First-principles data

| crystal | space group | case | functional | remark | E_f [eV] |
|---|---|---|---|---|---|
| Ba₃Cu₂Fe₂O₅Se₂ | I4/mmm | V_Se⁰, 28-atom cell, from the pure elements | PBEsol | not the ground state | 2.8 |
| Mo3VS5Se3 | P3m1 | neutral S vacancy (site 2 of 5), 36-atom cell, from the pure elements | r2SCAN+D3(BJ) | - | 3.5 |
| Ba₂TiMoO₆ | I4/mmm | V_O⁰, 30-atom cell, from the pure elements | r2SCAN | - | 6.1 |
| Ti4CuBi2 | C2/c | neutral Bi vacancy, 28-atom cell, from the pure elements | PET-OMAD-S (machine-learned potential) | - | 3.1 |
| Ba2Au3Zn4Ge | P-4m2 | neutral Zn vacancy (site 2 of 3), 30-atom cell, from the pure elements | PET-MAD-S 1.6 (machine-learned potential) | - | 0.7 |
| ordered Ba₀.₈Ca₀.₂F₂ | I4/m | Ca_Ba⁰, 30-atom cell, from the pure elements | r2SCAN+D3(BJ)-ATM | - | 0.3 |
| MgScAu₄Zn₂ | R3̄m | Mg_Zn⁰, 32-atom cell, from the pure elements | MACE-MPA-0 (machine-learned potential) | - | -0.6 |
| TiPd₄Al₃ | R3̄m | Al_Ti⁰, 32-atom cell, from the pure elements | MS1 | doubtful: it includes the strain energy of another functional's geometry | -0.4 |
| SnSi7 | P21/m | neutral Si vacancy (site 6 of 7), 32-atom cell, Si-rich | PBEsol | - | 2.3 |
| V₂Fe₃Pt₃ | Pmmm | v_Fe⁰ (site 3 of 3), 32-atom cell, from the pure elements | PBEsol | doubtful | 1.7 |
| Tl₂ZrSe₃ | P2₁/m | V_Zr⁰, 24-atom cell, from the pure elements | LDA | - | 6.2 |
| ordered AlP₀.₅Sb₀.₅ | R3m | Al_Sb⁰ (site 1 of 2), 72-atom cell, from the pure elements | LDA | doubtful: it includes the strain energy of another functional's geometry | 2.0 |
| SrAg2BiF8 | P-1 | neutral F vacancy (next to 1 Ag), 36-atom cell, from the pure elements | r2SCAN-L | doubtful: it includes the strain energy of another functional's geometry | 1.8 |
| Zr₄SnPN₂ | P6̄m2 | V_Sn⁰, 32-atom cell, from the pure elements | MACE-MPA-0 (machine-learned potential) | - | 2.0 |
| Mg₂YSnN | P4/mmm | V_Y⁰, 30-atom cell, from the pure elements | AM05 | doubtful: it includes the strain energy of another functional's geometry | 4.4 |
| Ti₃Cr₂Si₃ | P6₃/mcm | Hᵢ⁰, 32-atom cell, from the pure elements | LDA | doubtful: it includes the strain energy of another functional's geometry | -0.9 |
| RhPtSi | F4̄3m | V_Si⁰, 48-atom cell, from the pure elements | MS-PBEl | doubtful: it includes the strain energy of another functional's geometry | 5.1 |
| La₆Sb₂AsTe₃ | P1̄ | As_Sb⁰, 36-atom cell, from the pure elements | PET-OMat-S (machine-learned potential) | - | -0.6 |
| SrTi₂O₅ | C2 | V_Ti⁰ (site 1 of 3), 48-atom cell, from the pure elements | MACE-MPA-0 (machine-learned potential) | - | 11.2 |
| ordered PbS₀.₅Se₀.₅ | Cm | V_S⁰ (site 2 of 3), 36-atom cell, from the pure elements | PBEsol | - | 2.2 |
| In7GaSe7S | Pm | neutral In vacancy (site 6 of 7), 32-atom cell, from the pure elements | rVV10 | - | 2.2 |
| LaAgCuGe2 | I-4m2 | neutral La vacancy, 25-atom cell, from the pure elements | PET-MAD-S 1.6 (machine-learned potential) | - | 4.2 |
| Sc₆O₅ | C2/m | V_Sc⁰ (site 1 of 2), 33-atom cell, O-rich | HSE06 | doubtful: it includes the strain energy of another functional's geometry | -4.7 |
| ordered ZnSe₀.₇₅Te₀.₂₅ | Amm2 | V_Zn⁰ (next to 4 Se), 32-atom cell, from the pure elements | SevenNet-l3i5 (machine-learned potential) | - | 2.3 |